DFT results

Crystal  Symmetry  Case  Method  Result
(101̄) Ca₃Al₃N₅ surface  P1̄  -  r²SCAN+rVV10  surface energy 1.39 J/m²
SrAl4O7  C2/c  -  r²SCAN  depth of the self-trapped hole's level 2.42 eV; hole self-trapping energy 0.91 eV
B2 NiZn  -  -  r²SCAN+rVV10  density 9.01 g/cm³; cohesive energy 3.54 eV/atom; states at Fermi level 0.393 per eV per atom
Ti₄MoC₄  I4/m  -  GGA-PBEsol  bulk modulus 236 GPa
SrZnGe₂  Cmcm  -  r²SCAN  energy of the cheapest swap of two unlike atoms 0.30 eV
monoclinic FePO₄  -  -  r²SCAN+U  free energy of adsorbed OH 1.58 eV; overpotential of oxygen evolution 1.28 V; free energy of the step from OH to O 2.51 eV
Tb2ZrAl9  P4/mmm  -  r²SCAN  density 4.91 g/cm³; energy above competing phases 27 meV/atom; states at Fermi level 0.23 per eV per atom
ordered CdSe₀.₅S₀.₅  Pna2₁  -  r²SCAN  volume 27.0 Å³ per atom
Sc₃InO₆  R3  -  r²SCAN  net magnetic moment 0.00 μB per atom
(111) τ-boride Ni₂₁Sn₂B₆ surface  -  slab: large  r²SCAN  adsorption energy of H by r2SCAN -0.78 eV; adsorption energy of OH by r2SCAN -0.73 eV; adsorption energy of H less that of OH by r2SCAN -0.05 eV
(101) Ta₂Ga surface  I4/mcm  -  r²SCAN  surface energy 2.64 J/m²
Rb₂Se₂S  Cmc2₁  -  r²SCAN+rVV10  volume 32.5 Å³ per atom
(011) Pd₄Ge surface  P1̄  -  RPBE  surface energy 0.97 J/m²
Ba₄Mn₃TiO₁₂  R3̄m  -  r²SCAN  net magnetic moment 0.00 μB per atom
Sm₃Hg₅Cd  P6₃/mcm  -  r²SCAN  volume 24.9 Å³ per atom
Ba₂Sr₆Ni  Fm3̄m  -  r²SCAN+rVV10  elongation of the equilibrium shape 1; flatness of the equilibrium shape 1; mean surface energy of the equilibrium shape 0.382 J/m²; formation energy of a 5 nm particle 0.173 eV per atom; sphericity of the equilibrium shape 0.92